Calculated properties

When a neutral Ti_W center (site 2 of 4) in TiW7 in P2/m, monoclinic (periodic cell with 32 atoms) is calculated with GGA-PBE, the density of states N(E) averaged over approximately E_F ± 0.4 eV is 0.547 states/eV per atom.

We ran r²SCAN on a Si_In center (next to 4 Sb) in In2Ga4AsSb5 in Pm, monoclinic (1/4 substitution) (remark: doubtful) and found that its density of states N(E) averaged over approximately E_F ± 0.4 eV is 0.134 states/eV per atom.

When N substituting for O (next to 3 Ta) in Na2ZnTaO4 in P-6m2 (6.25% N) is calculated with r²SCAN (remark: doubtful), the density of states N(E) averaged over approximately E_F ± 0.4 eV is 0.116 states/eV per atom.

When a Mo_Hf center in ordered Hf0.5Zr0.5W2 in F-43m, cubic (1/4 substitution) is calculated with GGA-PBE, the density of states N(E) averaged over approximately E_F ± 0.4 eV is 0.505 states/eV per atom.

We ran GGA-PBEsol on TiHfCN in I-4m2, tetragonal and found that its density of states N(E) averaged over approximately E_F ± 0.4 eV is 0.280 states/eV per atom.

We ran r²SCAN on an In_Tl center in alpha-Tl (1/36 substitution) and found that its density of states N(E) averaged over approximately E_F ± 0.4 eV is 0.413 states/eV per atom.

We ran LDA on a Mn_Co center (next to 4 Co, 4 Ni and 4 Pt) in FeCo3PtNi3 in P-4m2, tetragonal (1/12 substitution) and found that its density of states N(E) averaged over approximately E_F ± 0.4 eV is 1.199 states/eV per atom, its spin polarisation in the vicinity of the Fermi level is -41.24 %, its net spin magnetic moment per cell is 39.75 Bohr magnetons and its max. atomic spin moment m_s is 2.759 Bohr magnetons.

When HfRe2 in P63/mmc, hexagonal is calculated with r²SCAN, the density of states N(E) averaged over approximately E_F ± 0.4 eV is 0.774 states/eV per atom.

When a W_Nb center in beta-Nb2N (1/18 substitution) is calculated with GGA-PBEsol, the density of states N(E) averaged over approximately E_F ± 0.4 eV is 0.450 states/eV per atom.

We ran rSCAN on PtSeTe in P3m1 and found that its density of states N(E) averaged over approximately E_F ± 0.4 eV is 0.298 states/eV per atom.

When L12-ordered Fe3Pt is calculated with LDA, the density of states N(E) averaged over approximately E_F ± 0.4 eV is 1.362 states/eV per atom, the spin polarisation in the vicinity of the Fermi level is -13.91 % and the max. atomic spin moment m_s is 2.400 Bohr magnetons. Experiment gives Fe3Pt (Pm-3m) an ordered moment of 2.7 μB (ordered fcc, for Fe).

When MoV4Si3 in I4/mcm, tetragonal is calculated with r²SCAN, the density of states N(E) averaged over approximately E_F ± 0.4 eV is 0.671 states/eV per atom.

When a neutral Vac_Al center (site 5 of 5) in ordered W0.5Mo0.5Al5 in P312, trigonal (periodic cell with 36 atoms) is calculated with GGA-PBEsol (remark: doubtful: the average over energy may be far from the value at the Fermi level itself, and can even change the other way), the density of states N(E) averaged over approximately E_F ± 0.4 eV is 0.276 states/eV per atom.

When P substituting for N (site 2 of 2) in HfTi2N3 in Immm (16.7% P) is calculated with r2SCAN+rVV10, the density of states N(E) averaged over approximately E_F ± 0.4 eV is 0.399 states/eV per atom.

We ran r²SCAN on SrPtSb in P-6m2 (under +0.75% of biaxial strain in the (0001) plane (on the ordered crystal's own axes)) and found that its density of states N(E) averaged over approximately E_F ± 0.4 eV is 0.458 states/eV per atom.

We ran PBE+D3(BJ) on Br substituting for Te (next to 3 W) in WVS2Te2 in P3m1 (12.5% Br) and found that its density of states N(E) averaged over approximately E_F ± 0.4 eV is 0.466 states/eV per atom, its spin polarisation in the vicinity of the Fermi level is -13.39 %, its net spin magnetic moment per cell is 2.088 Bohr magnetons and its max. atomic spin moment m_s is 0.464 Bohr magnetons.

We ran r²SCAN on Zn substituting for Li in AgLiTcCl6 in R3 (1 in 4) (remark: doubtful) and found that its density of states N(E) averaged over approximately E_F ± 0.4 eV is 0.811 states/eV per atom.

We ran GGA-PBEsol on a neutral Ni-on-Pd antisite in PdNiGe in P4/nmm (24-atom cell) and found that its density of states N(E) averaged over approximately E_F ± 0.4 eV is 0.228 states/eV per atom.

We ran PW91 on a neutral Ti vacancy (site 1 of 2) in WTi3O8 in Cmmm (24-atom cell) (remark: doubtful) and found that its density of states N(E) averaged over approximately E_F ± 0.4 eV is 0.000 states/eV per atom.

We ran revTPSS on Hf2Zr3N5 in C2/m and found that its density of states N(E) averaged over approximately E_F ± 0.4 eV is 0.318 states/eV per atom.

When a neutral O_i center in Re2C in P63/mmc, hexagonal (periodic cell with 24 atoms) is calculated with revTPSS, the density of states N(E) averaged over approximately E_F ± 0.4 eV is 0.359 states/eV per atom.

We ran LDA on a C_N center (next to 4 Nb and 2 Ta) in ordered Ta0.5Nb0.5N in Pmm2, orthorhombic (with 25% carbon) and found that its density of states N(E) averaged over approximately E_F ± 0.4 eV is 0.329 states/eV per atom.

When MgCu2-type SrPt2 is calculated with GGA-PBEsol, the density of states N(E) averaged over approximately E_F ± 0.4 eV is 0.559 states/eV per atom.

When a neutral Hf_Nb center in HfNbS4 in P-3m1, trigonal (periodic cell with 24 atoms) is calculated with r2SCAN+D3(BJ), the density of states N(E) averaged over approximately E_F ± 0.4 eV is 0.282 states/eV per atom.

We ran r²SCAN on an Al_Sb center in Pt2Bi3Sb in R-3, rhombohedral (1/4 substitution) and found that its density of states N(E) averaged over approximately E_F ± 0.4 eV is 0.382 states/eV per atom.

When Pd substituting for Pt (site 1 of 2) in Pt2Ni2GeSi3 in Pm (25% Pd) is calculated with optB88-vdW, the density of states N(E) averaged over approximately E_F ± 0.4 eV is 0.262 states/eV per atom.

When a neutral Fe-on-Ge antisite (site 2 of 2) in Mn3Fe3Ge2 in Amm2 (32-atom cell) is calculated with GGA-PBE (remark: doubtful), the density of states N(E) averaged over approximately E_F ± 0.4 eV is 0.954 states/eV per atom, the spin polarisation in the vicinity of the Fermi level is 9.98 %, the net spin magnetic moment per cell is 37.72 Bohr magnetons and the max. atomic spin moment m_s is 2.400 Bohr magnetons.

We ran GGA-PBE on ordered Hf0.6Zr0.4N in C2/m, monoclinic and found that its density of states N(E) averaged over approximately E_F ± 0.4 eV is 0.302 states/eV per atom.

We ran GGA-PBE on a 2D sheet of HfSn2Te4SSe and found that its density of states N(E) averaged over approximately E_F ± 0.4 eV is 0.306 states/eV per atom and its enthalpy of mixing from the two-dimensional end members HfSn2S5Se and HfSn2Te5Se of the same structure type is 31.42 meV atom⁻¹.

When Sc9B3InSn2 in P-3m1, trigonal is calculated with GGA-PBEsol, the density of states N(E) averaged over approximately E_F ± 0.4 eV is 0.466 states/eV per atom and the ΔE_mix vs. Pm-3m Sc3BIn and Pm-3m Sc3BSn is -5.672 meV atom⁻¹.

When a neutral Vac_Se center (site 2 of 2) in Pt3S2Se4 in P-3m1, trigonal (periodic cell with 36 atoms) is calculated with r2SCAN+D3(BJ)-ATM, the density of states N(E) averaged over approximately E_F ± 0.4 eV is 0.218 states/eV per atom.

We ran rev-vdW-DF2 on a neutral Vac_Zr center in ZrSeTe in P3m1, trigonal (periodic cell with 27 atoms) and found that its density of states N(E) averaged over approximately E_F ± 0.4 eV is 0.380 states/eV per atom.